crystal; symmetry; system; theory; result
Hf3Ti5N8 (hafnium titanium nitride); P4/mmm; -; SevenNet-l3i5 (machine-learned potential); "G_VRH 133.0 GPa; VRH-averaged elastic modulus E 342.6 GPa; relative energy vs. Pmmm ordering 0.010 meV atom⁻¹; Poisson's ratio ν_H in the Hill approximation 0.288; isotropic aggregate V_P 7.137 km/s; speed of sound (shear waves, polycrystal) 3.896 km/s"
TaMoS4 (tantalum molybdenum sulfide); P-6m2; -1% biaxial strain in the (0001) plane; revPBE+SOC; DOS within ~0.2 eV of E_F 0.366 states/eV per atom
Eu-Pt compound EuPt3; Fm-3m; -; DFT (PBEsol); calculated band gap E_g 0.00 eV
PtCoGe2; Pmc21; -; DFT (PBE); "mass density 11.07 g/cm3; ⟨d_NN⟩ 2.401 Å; a-axis length 3.561 Å; b-axis lattice constant 6.174 Å; lattice parameter c 5.451 Å; average distance from the Co site to its 6 nearest neighbors 2.419 Å"